DFT results

GeSb2Se2Te2(10-11) surface in R-3m, 11.0 Å thick film by PBE -> ionization potential (IP) 4.38 eV